{"compound": "As3In4P", "space_group": "#215", "system": "+1.5% axial strain in the [001] direction", "method": "PBE", "energy relative to the unstrained cell [meV/atom]": 0.778, "uniaxial stress, positive in tension [GPa]": 0.704}
{"compound": "MoS2 (molybdenum(IV) sulfide)", "system": "2D sheet, under an in-plane biaxial strain of +1.2%", "method": "PBEsol", "energy relative to the unstrained cell [meV/atom]": 4.024, "mean in-plane stress, positive in tension [N/m]": 2.002}
{"compound": "MgTiO3 (magnesium titanium trioxide)", "space_group": "#12", "system": "(001)-plane biaxial strain: +2%", "method": "rigid-ion Morse (force field)", "energy relative to the unstrained cell [meV/atom]": 5.491, "mean in-plane stress, positive in tension [GPa]": 4.048}
{"compound": "BrCl3Li4", "space_group": "#65", "system": "-1% axial strain in the [100] direction", "method": "PBE", "energy relative to the unstrained cell [meV/atom]": 0.426, "uniaxial stress, positive in tension [GPa]": -0.523}
{"compound": "GeSi3O8", "space_group": "C2/m", "system": "+2.25% biaxial strain in the (010) plane", "method": "rigid-ion Morse (force field)", "energy relative to the unstrained cell [meV/atom]": 10.20, "mean in-plane stress, positive in tension [GPa]": 7.927}
{"compound": "Cd2SeTe", "space_group": "#115", "system": "(001)-plane biaxial strain: -4.5%", "method": "PBEsol+D3(BJ)", "energy relative to the unstrained cell [meV/atom]": 16.44, "mean in-plane stress, positive in tension [GPa]": -2.003}
{"compound": "Nb-W-Mo compound NbWMo2", "space_group": "#35", "system": "+3% [100] uniaxial strain, lateral dimensions fixed", "method": "PET-OMat-S (machine-learned potential)", "energy relative to the unstrained cell [meV/atom]": 17.63, "uniaxial stress, positive in tension [GPa]": 11.10}
{"compound": "MoS3Se5W3", "space_group": "#156", "system": "(0001)-plane biaxial strain: -2.4%", "method": "CHGNet 0.3.0+D3(BJ) (machine-learned potential)", "energy relative to the unstrained cell [meV/atom]": 13.52, "mean in-plane stress, positive in tension [GPa]": -4.880}
{"compound": "ZrO2 (zirconium oxide)", "space_group": "#29", "system": "+1.6% [001] uniaxial strain, lateral dimensions fixed", "method": "MACE-MPA-0 (machine-learned potential)", "energy relative to the unstrained cell [meV/atom]": 3.507, "uniaxial stress, positive in tension [GPa]": 5.894}
{"compound": "wurtzite ZnO", "space_group": "P63mc", "system": "+2% uniaxial strain along [0001], other dimensions held", "method": "PBE", "energy relative to the unstrained cell [meV/atom]": 2.837, "uniaxial stress, positive in tension [GPa]": 3.961}
{"compound": "Sc2InN3", "space_group": "P-3m1", "system": "+3% biaxial strain in the (0001) plane, other dimensions held", "method": "PBE", "energy relative to the unstrained cell [meV/atom]": 28.97, "mean in-plane stress, positive in tension [GPa]": 12.61}
{"compound": "CdHgZn2Se4 (cadmium mercury zinc selenide)", "space_group": "#156", "system": "(11-20)-plane biaxial strain: +1%", "method": "RPBE", "energy relative to the unstrained cell [meV/atom]": 1.134, "mean in-plane stress, positive in tension [GPa]": 0.658}
{"compound": "ScTi3N4 (scandium titanium nitride)", "space_group": "#221", "system": "under biaxial strain of +2% in the (001) plane, other dimensions fixed", "method": "PET-OMAD-S (machine-learned potential)", "energy relative to the unstrained cell [meV/atom]": 13.44, "mean in-plane stress, positive in tension [GPa]": 10.60}
{"compound": "BiLiO6Te", "space_group": "#74", "system": "under biaxial strain of +1.5% in the (001) plane, other dimensions fixed", "method": "PBEsol", "energy relative to the unstrained cell [meV/atom]": 4.560, "mean in-plane stress, positive in tension [GPa]": 3.050}
{"compound": "cubic sodium tetraselenoantimonate", "system": "under biaxial strain of +2% in the (001) plane, other dimensions fixed", "method": "MACE-MPA-0 (machine-learned potential)", "energy relative to the unstrained cell [meV/atom]": 3.257, "mean in-plane stress, positive in tension [GPa]": 0.902}
{"compound": "Ge3Si3N8", "space_group": "R-3m", "system": "+3.6% uniaxial strain along [1-100]", "method": "PET-OMat-S (machine-learned potential)", "energy relative to the unstrained cell [meV/atom]": 18.13, "uniaxial stress, positive in tension [GPa]": 16.78}